DFT results

According to HSE06 + spin-orbit coupling, free carriers (electrons) in La₂GeMoO₈ (I4̄) has a thermoelectric power at 900 K and a carrier density of 1e+18 cm⁻³ of -796 uV/K, a thermoelectric power at 900 K and a carrier density of 1e+19 cm⁻³ of -598 uV/K, a thermoelectric power at 900 K and a carrier density of 1e+20 cm⁻³ of -400 uV/K and a thermoelectric power at 900 K and a carrier density of 1e+21 cm⁻³ of -204 uV/K.

According to HSE06 + spin-orbit coupling, free carriers (electrons) in BiRuSe (P2₁/c) has a thermoelectric power at 900 K and a carrier density of 1e+18 cm⁻³ of -249 uV/K, a thermoelectric power at 900 K and a carrier density of 1e+19 cm⁻³ of -456 uV/K, a thermoelectric power at 900 K and a carrier density of 1e+20 cm⁻³ of -283 uV/K and a thermoelectric power at 900 K and a carrier density of 1e+21 cm⁻³ of -127 uV/K.

According to HSE06 + spin-orbit coupling, electrons in IOF3 (P212121) has a thermoelectric power at 900 K and a carrier density of 1e+18 cm⁻³ of -619 uV/K, a thermoelectric power at 900 K and a carrier density of 1e+19 cm⁻³ of -421 uV/K, a thermoelectric power at 900 K and a carrier density of 1e+20 cm⁻³ of -230 uV/K and a thermoelectric power at 900 K and a carrier density of 1e+21 cm⁻³ of -80 uV/K.

According to r2SCAN + spin-orbit coupling, electrons in Ca4Bi2O (I4/mmm) (remark: The undoped crystal's own electrons and holes change the coefficient by 10 μV/K or more up to 10¹⁸ per cm³ at 900 K, and the second set's often at heavier doping and lower temperature too. Those values hang on the gap, and on giving electrons and holes the same relaxation time. r2SCAN usually makes a gap too narrow. HSE06 gives these bands a gap of 0.87 eV) has a thermoelectric power at 900 K and a carrier density of 1e+18 cm⁻³ of -320 uV/K, a thermoelectric power at 900 K and a carrier density of 1e+19 cm⁻³ of -316 uV/K and a thermoelectric power at 900 K and a carrier density of 1e+20 cm⁻³ of -157 uV/K.

At the HSE06 + spin-orbit coupling level, holes in SrCa4O5 (C2/m) shows a thermoelectric power at 900 K and a carrier density of 1e+18 cm⁻³ of 810 uV/K, a thermoelectric power at 900 K and a carrier density of 1e+19 cm⁻³ of 611 uV/K, a thermoelectric power at 900 K and a carrier density of 1e+20 cm⁻³ of 414 uV/K and a thermoelectric power at 900 K and a carrier density of 1e+21 cm⁻³ of 224 uV/K.

At the r2SCAN + spin-orbit coupling level, free holes in Rb₂B₁₂H₁₂ (Fm3̄) (remark: The holes are so heavy that they may hop rather than move in bands, which the calculation assumes) shows a thermoelectric power at 900 K and a carrier density of 1e+18 cm⁻³ of 985 uV/K, a thermoelectric power at 900 K and a carrier density of 1e+19 cm⁻³ of 786 uV/K, a thermoelectric power at 900 K and a carrier density of 1e+20 cm⁻³ of 588 uV/K and a thermoelectric power at 900 K and a carrier density of 1e+21 cm⁻³ of 389 uV/K.

At the HSE06 + spin-orbit coupling level, free carriers (electrons) in CaIr₂B₂ (Fddd) shows a thermoelectric power at 900 K and a carrier density of 1e+18 cm⁻³ of 21 uV/K, a thermoelectric power at 900 K and a carrier density of 1e+19 cm⁻³ of 21 uV/K, a thermoelectric power at 900 K and a carrier density of 1e+20 cm⁻³ of 19 uV/K and a thermoelectric power at 900 K and a carrier density of 1e+21 cm⁻³ of 3 uV/K.

According to r2SCAN + spin-orbit coupling, electrons in YAgCr2O8 (I-4) (remark: The undoped crystal's own electrons and holes change the coefficient by 10 μV/K or more up to 10¹⁸ per cm³ at 900 K, and the second set's often at heavier doping and lower temperature too. Those values hang on the gap, and on giving electrons and holes the same relaxation time. r2SCAN usually makes a gap too narrow. HSE06 gives these bands a gap of 2.37 eV) has a thermoelectric power at 900 K and a carrier density of 1e+18 cm⁻³ of -701 uV/K, a thermoelectric power at 900 K and a carrier density of 1e+19 cm⁻³ of -521 uV/K, a thermoelectric power at 900 K and a carrier density of 1e+20 cm⁻³ of -324 uV/K and a thermoelectric power at 900 K and a carrier density of 1e+21 cm⁻³ of -138 uV/K.

According to r2SCAN + spin-orbit coupling, free carriers (electrons) in CsYMo₂O₈ (P2/c) has a thermoelectric power at 900 K and a carrier density of 1e+18 cm⁻³ of -799 uV/K, a thermoelectric power at 900 K and a carrier density of 1e+19 cm⁻³ of -600 uV/K, a thermoelectric power at 900 K and a carrier density of 1e+20 cm⁻³ of -402 uV/K and a thermoelectric power at 900 K and a carrier density of 1e+21 cm⁻³ of -209 uV/K.

At the r2SCAN + spin-orbit coupling level, free holes in Na₃RhH₆ (Pnma) (remark: The holes are so heavy that they may hop rather than move in bands, which the calculation assumes) shows a thermoelectric power at 900 K and a carrier density of 1e+18 cm⁻³ of 927 uV/K, a thermoelectric power at 900 K and a carrier density of 1e+19 cm⁻³ of 731 uV/K, a thermoelectric power at 900 K and a carrier density of 1e+20 cm⁻³ of 533 uV/K and a thermoelectric power at 900 K and a carrier density of 1e+21 cm⁻³ of 338 uV/K.

At the HSE06 + spin-orbit coupling level, free carriers (electrons) in Hf₂Ni₂GaBi (I4̄2d) shows a thermoelectric power at 900 K and a carrier density of 1e+18 cm⁻³ of -113 uV/K, a thermoelectric power at 900 K and a carrier density of 1e+19 cm⁻³ of -216 uV/K, a thermoelectric power at 900 K and a carrier density of 1e+20 cm⁻³ of -256 uV/K and a thermoelectric power at 900 K and a carrier density of 1e+21 cm⁻³ of -104 uV/K.

According to HSE06 + spin-orbit coupling, electrons in La3YO6 (R-3) has a thermoelectric power at 900 K and a carrier density of 1e+18 cm⁻³ of -554 uV/K, a thermoelectric power at 900 K and a carrier density of 1e+19 cm⁻³ of -357 uV/K, a thermoelectric power at 900 K and a carrier density of 1e+20 cm⁻³ of -171 uV/K and a thermoelectric power at 900 K and a carrier density of 1e+21 cm⁻³ of -52 uV/K.

At the r2SCAN + spin-orbit coupling level, free holes in Ti₂Pt₂InSb (I4̄2d) (remark: The undoped crystal's own electrons and holes change the coefficient by 10 μV/K or more up to 10¹⁸ per cm³ at 600 K and up to 10¹⁹ at 900 K, and the second set's often at heavier doping and lower temperature too. Those values hang on the gap, and on giving electrons and holes the same relaxation time) shows a thermoelectric power at 900 K and a carrier density of 1e+18 cm⁻³ of 135 uV/K, a thermoelectric power at 900 K and a carrier density of 1e+19 cm⁻³ of 424 uV/K, a thermoelectric power at 900 K and a carrier density of 1e+20 cm⁻³ of 355 uV/K and a thermoelectric power at 900 K and a carrier density of 1e+21 cm⁻³ of 165 uV/K.

At the HSE06 + spin-orbit coupling level, electrons in Hf3O3N2 (Cmc21) shows a thermoelectric power at 900 K and a carrier density of 1e+18 cm⁻³ of -778 uV/K, a thermoelectric power at 900 K and a carrier density of 1e+19 cm⁻³ of -580 uV/K, a thermoelectric power at 900 K and a carrier density of 1e+20 cm⁻³ of -382 uV/K and a thermoelectric power at 900 K and a carrier density of 1e+21 cm⁻³ of -190 uV/K.

At the r2SCAN + spin-orbit coupling level, free holes in ScZrTaO₆ (P4₂nm) shows a thermoelectric power at 900 K and a carrier density of 1e+18 cm⁻³ of 723 uV/K, a thermoelectric power at 900 K and a carrier density of 1e+19 cm⁻³ of 525 uV/K, a thermoelectric power at 900 K and a carrier density of 1e+20 cm⁻³ of 328 uV/K and a thermoelectric power at 900 K and a carrier density of 1e+21 cm⁻³ of 148 uV/K.

At the r2SCAN + spin-orbit coupling level, free holes in C₆H₆N₄O₃Pb (P1̄) shows a thermoelectric power at 900 K and a carrier density of 1e+18 cm⁻³ of 778 uV/K, a thermoelectric power at 900 K and a carrier density of 1e+19 cm⁻³ of 580 uV/K, a thermoelectric power at 900 K and a carrier density of 1e+20 cm⁻³ of 381 uV/K and a thermoelectric power at 900 K and a carrier density of 1e+21 cm⁻³ of 181 uV/K.

At the HSE06 + spin-orbit coupling level, free holes in CdZnTe₂ (I4̄2d) shows a thermoelectric power at 900 K and a carrier density of 1e+18 cm⁻³ of 611 uV/K, a thermoelectric power at 900 K and a carrier density of 1e+19 cm⁻³ of 414 uV/K, a thermoelectric power at 900 K and a carrier density of 1e+20 cm⁻³ of 224 uV/K and a thermoelectric power at 900 K and a carrier density of 1e+21 cm⁻³ of 85 uV/K.

According to HSE06 + spin-orbit coupling, free holes in Bi₂Ge₃S₆ (C2/m) has a thermoelectric power at 900 K and a carrier density of 1e+18 cm⁻³ of -85 uV/K, a thermoelectric power at 900 K and a carrier density of 1e+19 cm⁻³ of 163 uV/K, a thermoelectric power at 900 K and a carrier density of 1e+20 cm⁻³ of 235 uV/K and a thermoelectric power at 900 K and a carrier density of 1e+21 cm⁻³ of 81 uV/K.

According to HSE06 + spin-orbit coupling, free holes in tetragonal LaOF has a thermoelectric power at 900 K and a carrier density of 1e+18 cm⁻³ of 858 uV/K, a thermoelectric power at 900 K and a carrier density of 1e+19 cm⁻³ of 659 uV/K, a thermoelectric power at 900 K and a carrier density of 1e+20 cm⁻³ of 461 uV/K and a thermoelectric power at 900 K and a carrier density of 1e+21 cm⁻³ of 262 uV/K.

At the HSE06 + spin-orbit coupling level, electrons in stannite Ag2CdGeSe4 (I-42m) shows a thermoelectric power at 900 K and a carrier density of 1e+18 cm⁻³ of -356 uV/K, a thermoelectric power at 900 K and a carrier density of 1e+19 cm⁻³ of -181 uV/K and a thermoelectric power at 900 K and a carrier density of 1e+20 cm⁻³ of -70 uV/K.

According to r2SCAN + spin-orbit coupling, free carriers (electrons) in Ag₂GeSe₂S (Cmc2₁) (remark: The undoped crystal's own electrons and holes change the coefficient by 10 μV/K or more up to 10¹⁸ per cm³ at 900 K, and the second set's often at heavier doping and lower temperature too. Those values hang on the gap, and on giving electrons and holes the same relaxation time. r2SCAN usually makes a gap too narrow. HSE06 gives these bands a gap of 1.05 eV) has a thermoelectric power at 900 K and a carrier density of 1e+18 cm⁻³ of -238 uV/K, a thermoelectric power at 900 K and a carrier density of 1e+19 cm⁻³ of -203 uV/K and a thermoelectric power at 900 K and a carrier density of 1e+20 cm⁻³ of -87 uV/K.

At the HSE06 + spin-orbit coupling level, free holes in kesterite Cu₂BeSnSe₄ shows a thermoelectric power at 900 K and a carrier density of 1e+18 cm⁻³ of 691 uV/K, a thermoelectric power at 900 K and a carrier density of 1e+19 cm⁻³ of 505 uV/K, a thermoelectric power at 900 K and a carrier density of 1e+20 cm⁻³ of 312 uV/K and a thermoelectric power at 900 K and a carrier density of 1e+21 cm⁻³ of 147 uV/K.

At the HSE06 + spin-orbit coupling level, electrons in Cs2NaTlF6 (Fm-3m) shows a thermoelectric power at 900 K and a carrier density of 1e+18 cm⁻³ of -600 uV/K, a thermoelectric power at 900 K and a carrier density of 1e+19 cm⁻³ of -403 uV/K, a thermoelectric power at 900 K and a carrier density of 1e+20 cm⁻³ of -212 uV/K and a thermoelectric power at 900 K and a carrier density of 1e+21 cm⁻³ of -65 uV/K.

At the HSE06 + spin-orbit coupling level, electrons in h-BN (P63/mmc) shows a thermoelectric power at 900 K and a carrier density of 1e+18 cm⁻³ of -743 uV/K, a thermoelectric power at 900 K and a carrier density of 1e+19 cm⁻³ of -545 uV/K, a thermoelectric power at 900 K and a carrier density of 1e+20 cm⁻³ of -348 uV/K and a thermoelectric power at 900 K and a carrier density of 1e+21 cm⁻³ of -165 uV/K.